DFT results

At the r²SCAN+rVV10 level, a N adatom on Os(0001) shows a nearest-neighbour distance to Os at the saddle point for the most facile hop of 1.88 angstrom, a height h at the TS of the most favorable hop, above the top atom of the clean surface of 1.27 angstrom, a QTAIM (Bader) charge at the saddle point of the lowest-barrier hop of -0.93 e and a size of the adatom's Hirshfeld spin moment at the activated state of the easiest hop of 0.00 μ_B.